Computed values

crystal & space group & case & functional & remark & result \\
\hline
cubic PdZn3 & Pm-3m, no. 221 & (111) surface plane, 8.8 Å thick film & hybrid DFT (HSE06) & - & work function 4.68 eV \\
orthorhombic Fe2NiTe2 & Ibam, no. 72 & - & DFT-LDA & doubtful: it includes the strain energy of another functional's geometry & energy of formation 0.12 eV per atom \\
rhombohedral Sr2MgV2O8 & R-3m, no. 166 & - & DFT (r2SCAN) & - & energy of formation -2.91 eV per atom \\
cubic ScTaFe4 & F-43m, no. 216 & neutral Sc vacancy defect, relative to the pure elements, supercell of 24 atoms & hybrid DFT (HSE06) & doubtful: it includes the strain energy of another functional's geometry & defect formation energy 4.05 eV \\
Mg2RuH6 & Fm-3m & (111) surface, 3.8 Å film & PET-MAD-S 1.6 (machine-learned potential) & - & surface energy 0.51 J/m² \\
Al2SnTe & I-42d & - & DFT (PBEsol) & - & energy of formation -0.06 eV per atom \\
CaGeO3 perovskite & Pnma, no. 62 & Pt-on-Ca substitution, 1 in every 8 substituted & rev-vdW-DF2 & doubtful: it includes the strain energy of another functional's geometry & substitution energy 8.55 eV \\
tetragonal RuCo4Ga3 & P4/mmm, no. 123 & - & DFT (r2SCAN) & - & density of states within about 0.4 eV of the Fermi level 0.653 states/eV per atom; spin polarisation near the Fermi level -5.43 %; largest spin moment on one atom 1.254 μB \\